Calculated properties

La3B2N4 (Immm) by DFT (r2SCAN) -> width of the hyperbolic region 0.07 eV, average interband ε₂ between 800 and 2500 nm 4.8
HoRhZn (Pnma) by DFT (r2SCAN) -> width of the hyperbolic region 0.00 eV, average interband ε₂ between 800 and 2500 nm 37
Sr2Rh4Sn3As (P-4m2) by DFT (r2SCAN) -> width of the hyperbolic region 0.00 eV, average interband ε₂ between 800 and 2500 nm 39
Y₂Ni₄RhGe₃ (P4̄m2) by DFT (r2SCAN) -> width of the hyperbolic region 0.00 eV, average interband ε₂ between 800 and 2500 nm 34
LaPt2Si2 (P4/nmm) by DFT (r2SCAN) -> width of the hyperbolic region 0.00 eV, average interband ε₂ between 800 and 2500 nm 29
YAuZn (Pnma) by DFT (r2SCAN) -> width of the hyperbolic region 0.00 eV, average interband ε₂ between 800 and 2500 nm 43
Ni₂SnSb (P6̄m2) by DFT (r2SCAN) -> width of the hyperbolic region 0.00 eV, average interband ε₂ between 800 and 2500 nm 23
TmCuSi (P6₃/mmc) by DFT (r2SCAN) -> width of the hyperbolic region 0.18 eV, average interband ε₂ between 800 and 2500 nm 32
AuBi₃ (P2₁/m) by r2SCAN+rVV10 -> width of the hyperbolic region 0.00 eV, average interband ε₂ between 800 and 2500 nm 68
Ti5Si2Te2 (Cmce) by DFT (r2SCAN) -> width of the hyperbolic region 0.00 eV, average interband ε₂ between 800 and 2500 nm 42
La₃CuAg₂ (P4/mmm) by DFT (r2SCAN) -> width of the hyperbolic region 0.00 eV, average interband ε₂ between 800 and 2500 nm 23
La₃Rh₂In₃ (C2/m) by DFT (r2SCAN) -> width of the hyperbolic region 0.00 eV, average interband ε₂ between 800 and 2500 nm 36
Hf2BBi (P63/mmc) by DFT (r2SCAN) -> width of the hyperbolic region 0.00 eV, average interband ε₂ between 800 and 2500 nm 26
LaAu2Sn3 (C2/m) by DFT (r2SCAN) -> width of the hyperbolic region 0.00 eV, average interband ε₂ between 800 and 2500 nm 48
La2Pd2Au (Cmmm) by DFT (r2SCAN) -> width of the hyperbolic region 0.00 eV, average interband ε₂ between 800 and 2500 nm 26
SRO (SrRuO₃) (R3̄c) by DFT (r2SCAN) -> width of the hyperbolic region 0.00 eV, average interband ε₂ between 800 and 2500 nm 3.1